Simulation summary

## LaCuO3 (lanthanum copper oxide) in Ama2, No. 40, substitutional zirconium on the lanthanum site, 1 out of 8
HSE06 results
energy of substitution: -0.5 eV

## La-Pt-Cu-Al compound La2PtCu3Al4 in P-4m2, No. 115, substitutional thallium on the aluminum site (site 2 of 3), 1 out of 16
r2SCAN results
energy of substitution: 0.8 eV

## ordered In0.25Ga0.75Se0.875S0.125, substitutional iodine on the selenium site (site 1 of 7) in a sheet, 1 out of 14
PBEsol results
energy of substitution: 1.3 eV

## Ba-Au-Sn compound Ba2AuSn3 in Fmmm, No. 69, substitutional palladium on the gold site, 1 out of 4
optB88-vdW results
energy of substitution: 0.0 eV